Relaxed structures from a DFT study of the gas-phase protolysis RuCl4 + HCOOH → Ru(HCOO)Cl3 + HCl

They can include metastable forms and fragments. Learned potentials proposed many of the starting structures.

A free molecule (1 C, 3 Cl, 1 H, 2 O and 1 Ru atoms, triplet), relaxed in ωB97X-D3(BJ):
8
pbc="F F F"
Ru 0.593 -0.271 -0.602
Cl 0.457 1.84 -1.145
Cl 0.242 -1.246 -2.524
Cl 2.749 -0.532 -0.374
O -1.409 -0.258 0.03
C -1.047 0.063 1.2
H -1.781 0.206 2.01
O 0.196 0.198 1.405

A free molecule (1 C, 3 Cl, 1 H, 2 O and 1 Ru atoms, singlet), relaxed in ωB97X-D3(BJ):
8
pbc="F F F"
Ru 0.437 -0.463 -0.62
Cl -0.192 -2.487 -0.16
Cl 0.598 -0.591 -2.805
Cl 2.494 -0.002 -0.108
O -0.114 0.09 1.527
C -0.854 0.906 0.983
H -1.516 1.613 1.512
O -0.853 0.933 -0.329

A free molecule (1 C, 3 Cl, 1 H, 2 O and 1 Ru atoms, quintet), relaxed in ωB97X-D3(BJ):
8
pbc="F F F"
Ru 0.53 -0.712 -0.434
Cl -0.853 -2.413 -0.103
Cl 0.793 -1.055 -2.58
Cl 2.556 0.119 -0.089
O -0.838 1.132 -0.431
C -0.783 1.05 0.815
H -1.314 1.763 1.471
O -0.092 0.116 1.351

The reactants' complex (1 C, 4 Cl, 2 H, 2 O and 1 Ru atoms, singlet), relaxed in ωB97X-D3(BJ):
10
pbc="F F F"
Ru 0.626 -0.417 -1.166
Cl -0.664 1.21 -1.816
Cl -0.37 -2.101 -0.158
Cl 0.759 -1.424 -3.132
Cl 2.748 -0.083 -0.899
O 0.556 0.662 0.771
C -0.361 0.843 1.556
H -0.276 1.592 2.362
O -1.514 0.221 1.572
H -1.503 -0.504 0.909

A free molecule (1 C, 3 Cl, 1 H, 2 O and 1 Ru atoms, triplet), relaxed in ωB97X-V:
8
pbc="F F F"
Ru 0.589 -0.266 -0.599
Cl 0.445 1.852 -1.135
Cl 0.23 -1.254 -2.517
Cl 2.747 -0.54 -0.361
O -1.4 -0.258 0.021
C -1.039 0.063 1.192
H -1.775 0.201 2.003
O 0.203 0.201 1.396
